Simulation summary

Cd2Sn2S3Te [Pmmm] | SevenNet-l3i5 (machine-learned potential) | cell volume per atom 24.5 Å³ per atom